At the PBEsol on HSE06 geometries level, a vacancy of In next to a vacancy of O in InGaZnO4 (P2/m) (Ga and Zn ordered in rows, charge 0, spin 1/2, on the In site with 6 O at a mean 2.19 Å and the O site with 3 In and 1 Zn at a mean 2.12 Å, about Cs symmetry, nucleus: In with 6 O at 2.15 to 2.21 Å, 3.82 Å from the atom with the most spin) (remark: the isotropic part lacks core polarization) shows an isotropic ¹¹⁵In hyperfine coupling a of -0.79 MHz and an axial ¹¹⁵In hyperfine coupling b (A∥ = a + 2b) of 0.28 MHz.

According to DD-PBE0 on HSE06 geometries, the F_O-V_In complex in bixbyite In2O3 (charge -1, spin 1/2, on the In site with 6 O at a mean 2.19 Å, about C1 symmetry, nucleus: In with 6 O at 2.11 to 2.27 Å, 2.27 Å from the atom with the most spin) (remark: this charge is never the stable one; the isotropic part lacks core polarization) has an isotropic ¹¹⁵In hyperfine coupling a of -59.8 MHz and an axial ¹¹⁵In hyperfine coupling b (A∥ = a + 2b) of -2.37 MHz.

At the DD-PBE0 on HSE06 geometries level, the O_P defect in InP (charge 0, spin 1/2, about Td symmetry, nucleus: In with 4 P at 2.56 to 2.58 Å, 6.38 Å from the atom with the most spin, mean of 12 alike) (remark: the isotropic part lacks core polarization) shows an isotropic ¹¹⁵In hyperfine coupling a of 80.5 MHz and an axial ¹¹⁵In hyperfine coupling b (A∥ = a + 2b) of 2.76 MHz.